Computed values

* N2 O7 V1 (space group P-1, no. 2): r2SCAN+U+rVV10 formation energy per atom -0.94 eV/atom
* In3 Na1 (space group Pm-3m, no. 221): r²SCAN formation energy per atom -0.16 eV/atom
* La8Fe4Ti4GeAsP2N12 (space group Pmm2), (112) surface: r²SCAN surface energy γ 1.20 J/m^2
* Ag4 Pt1 Se3 (space group P2<sub>1</sub>/c, no. 14), compare: mixture: LDA DFT-LDA bandgap E<sub>g</sub> 0.07 eV
* Si4 Ti1 V1 (space group F222, no. 22): r²SCAN computed band gap 0.00 eV
* N2 O7 Ti1 (space group C2, no. 5): r2SCAN+rVV10 volume 12.0 Å^3/atom
* MnFeSi5 (space group Imma): r²SCAN volume 13.1 Å^3/atom
* Ni1 Te2 (100) (space group Fd-3m, no. 227), ISPIN = 1: r2SCAN+rVV10 surface energy γ 0.55 J/m^2